Crystal & Symmetry & System & Method & Remark & Result \\
\hline
trigonal La$_{6}$MgGe$_{2}$S$_{14}$ & P3, No. 143 & T/K = 600 & r2SCAN & - & median mean free path (MFP) of heat-conducting phonons 26 nm; median v$_{g}$ (heat carriers) 2.6 km s⁻¹; κ-weighted median phonon relaxation time 8.2 ps \\
tetragonal iron(III) oxyfluoride & P4$_{2}$/m, No. 84 & T/K = 300 & r2SCAN+U & - & 100 × F$_{cubic}$/F$_{harmonic}$ at classical thermal displacements 15; percent of heat-carrying phonon scattering due to four-phonon processes 7; 100 × κ$_{C}$/(κ$_{P}$ + κ$_{C}$) 5 \\
CaHfGe2O7 & C2 & - & HSE06 & - & electronic contribution to the dielectric constant 3.20; refr. index 1.79; Δn 0.030; sub-bandgap reflectance 0.080; high-frequency polarizability α$_{∞}$ 14.8 Å³ per formula unit \\
tetragonal strontium silver oxide Sr$_{5}$Ag$_{2}$O$_{8}$ & I4/mmm, No. 139 & - & r2SCAN & - & mean polar LO phonon energy 45 meV \\
cubic lead disulfide & Pa-3, No. 205 & hole-type charge carriers & r2SCAN with spin–orbit coupling & The undoped crystal's own electrons and holes change the coefficient by 10 μV/K or more up to 10¹⁹ per cm³ at 900 K, and the second set's often at heavier doping and lower temperature too. Those values hang on the gap, and on giving electrons and holes the same relaxation time. r2SCAN usually makes a gap too narrow. HSE06 gives these bands a gap of 1.00 eV & absolute Seebeck coefficient S(T = 600 K) at doping level N = 1e+18 cm⁻³ 509 μV K⁻¹; absolute Seebeck coefficient S(T = 600 K) at doping level N = 1e+19 cm⁻³ 319 μV K⁻¹; absolute Seebeck coefficient S(T = 600 K) at doping level N = 1e+20 cm⁻³ 146 μV K⁻¹; absolute Seebeck coefficient S(T = 600 K) at doping level N = 1e+21 cm⁻³ 48 μV K⁻¹ \\
rhombohedral Ta$_{3}$W(PO$_{4}$)$_{6}$ & R3, No. 146 & - & r2SCAN+U and HSE06 & - & largest squared electromechanical coupling factor for thickness-shear vibration 0.2 %; maximum effective transverse piezoelectric stress constant of a clamped thin film 0.12 C/m²; highest figure of merit for piezoelectric energy harvesting 0.19 GPa \\
cryolite-type trisodium hexafluorochromate & - & - & r2SCAN+U & - & average Na vibrational frequency ω$_{av}$ 195 cm⁻¹; average Cr vibrational frequency ω$_{av}$ 347 cm⁻¹; average F vibrational frequency ω$_{av}$ 289 cm⁻¹ \\
trigonal sodium indium chloride Na$_{3}$InCl$_{6}$ & P-31c, No. 163 & electrons as charge carriers & HSE06 with spin–orbit coupling & - & absolute Seebeck coefficient S(T = 900 K) at doping level N = 1e+18 cm⁻³ -600 μV K⁻¹; absolute Seebeck coefficient S(T = 900 K) at doping level N = 1e+19 cm⁻³ -403 μV K⁻¹; absolute Seebeck coefficient S(T = 900 K) at doping level N = 1e+20 cm⁻³ -212 μV K⁻¹; absolute Seebeck coefficient S(T = 900 K) at doping level N = 1e+21 cm⁻³ -53 μV K⁻¹ \\